First-principles data

| crystal | symmetry | method | remark | ΘD (elastic) [K] |
|---|---|---|---|---|
| hexagonal YSe | P6_3mc | SevenNet-l3i5 (machine-learned potential) | doubtful: it relaxed to a cell whose proportions differ from the given one's by over 8% | 163.1 |
| orthorhombic Rh2MnY | Pmmm | PET-OMat-S (machine-learned potential) | - | 323.7 |
| Mg2Sn3O8 | C2/m | r²SCAN | - | 457.4 |
| monoclinic PtNa2O3 | C2/m | PBEsol | - | 412.4 |
| Cu2Ga2S3Te | C2 | r²SCAN | - | 324.5 |
| orthorhombic Al3InAsSb3 | Pmm2 | MACE-MPA-0 (machine-learned potential) | - | 247.3 |
| hexagonal AgSr2LiP2 | P-6m2 | r²SCAN | - | 352.7 |
| Rh5Ni | Cmmm | PBEsol | - | 489.2 |